Simulation summary

AM05 run on W2Ni3IrCo2 [Pm, no. 6] (remark: doubtful: it includes the strain energy of another functional's geometry) finished: alloy formation enthalpy from the Ama2 parent compounds WIr2Co and WNi2Co = 1.799 meV atom⁻¹